DFT results

GAM run on triclinic CuFeBr2I2 in P1, S_I (site 1 of 2), 1 out of 8 (remark: doubtful: the run may have ended in a false, metastable or unconverged electronic or spin state) finished: calculated largest gap near EF = 0.472 eV, calculated gap between the highest occupied and lowest unoccupied levels = 0.046 eV
r2SCAN run on LaIr2Ge in I41/amd, neutral La vacancy, 32-atom cell finished: mean density of states in a window of roughly ±0.4 eV centred on EF = 0.447 states/eV per atom
r2SCAN run on Mg2FeGa3 in P63/mmc, neutral Mg-on-Ga antisite, 36-atom cell finished: average outward relaxation of the first-neighbor shell around the defect = 0.031 angstrom, maximum host-atom displacement Δr_max = 0.083 angstrom
SOGGA run on tetragonal AgAl (110) in P4/mmm, 10.1 Å thick (remark: doubtful: it includes the strain energy of another functional's geometry) finished: E_surf = 1.26 J/m^2